First-principles data

## Nb2Pd [Fmmm], +0.5% biaxial strain in the (100) plane
HSE12s results
calculated bandgap: 0.00 eV

## MgO3Sn [Cmcm, #63]
DD-r²SCANH+SOC results
calculated bandgap: 5.09 eV
experimental value: MgO3Sn (phase not stated): optical gap = 3.38 eV (film, direct allowed, spray-deposited from 1:1 Mg:Sn solution, annealed at 500 C, Tauc plot)

## TaW3 [Pm-3n, #223]
PBEsol results
calculated bandgap: 0.00 eV

## Ga2Ru3Ta [P4/mmm, #123]
MS-B86bl results
calculated bandgap: 0.00 eV

## SnTi2 [I4/mmm, #139], shear strain of +2.4% between the [001] and [100] directions
HSE06 results
calculated bandgap: 0.00 eV

## AcF6Ga [R-3m, #166]
HSE06 results
calculated bandgap: 8.56 eV

## As2Ga2InSb [Cm, #8]
HSE06 results
calculated bandgap: 0.58 eV

## SrCaHf3O8 [Cm]
HSE12 results
calculated bandgap: 6.40 eV

## MnTa2Ti2 [Fmmm, #69]
PBEsol results
calculated bandgap: 0.00 eV

## CdRh2Al [Fm-3m], on the lattice of CdRh2In
HSE06 results
calculated bandgap: 0.00 eV

## 2H-TaS2 [P63/mmc]
HSE06+D3(BJ) results
calculated bandgap: 0.00 eV

## Al2AsIn2P3 [R3m, #160], +1% [0001] uniaxial strain
DD-RSH-CAM results
calculated bandgap: 1.60 eV

## SrAl4O7 [C2/c], +1% biaxial strain in the (001) plane
HSE06 results
calculated bandgap: 5.42 eV
experimental value: SrAl4O7 (C2/c): optical gap = 5.11 eV (powder, doped with 15% Dy3+, combustion synthesis, UV absorption)

## GaRu2V [Fm-3m, #225]
HISS results
remark: doubtful
calculated bandgap: 0.54 eV

## Ga3TiV2 [Cmmm, #65], +1.2% [010] uniaxial strain
r²SCAN+SOC results
calculated bandgap: 0.00 eV

## IrMoPtW [Pmmm, #47]
HISS results
calculated bandgap: 0.00 eV